Formula & Space group & System & Method & Remark & Result \\
\hline
TiSi2 & Fddd & Cl trapped at a vacancy of Ti, Cl next to 4 Ti and 6 Si, one Si atom moved from its own site to a site of Ti & r2SCAN & - & Bader charge of Cl -0.78 e; Bader volume of Cl 17.3 Å³ \\
pristine Ru(0001) & - & Cl atom (bonded to 3 Ru of the surface; one of 2 alike) of reacted Cl2 (split into 2 × Cl (on Ru)), coverage 0.99 per nm² & r²SCAN on r²SCAN+rVV10 geometries & other products may be lower & Bader charge of Cl (ground state) -0.47 e; Bader charge of Cl (with the core hole, counting its charge) -0.03 e; adsorbate's gain of Bader electrons with the core hole (which overstates the charge transfer) 0.58; range of the initial-state Cl 2p3/2 shifts over the like atoms (highest less lowest) 0.05 eV \\